Simulation summary

InGaZnO₄ quenched into the amorphous state at 3 K ps⁻¹, Zn atom (bonded to 4 O at 1.93 to 2.13 Å) (the lower in coupling of 2 such), no defects, quench #2 | HSE06 on r2SCAN geometries (remark: such values missed their lab check; a learned potential made the glass) | quadrupole coupling C_Q of ⁶⁷Zn 22.3 MHz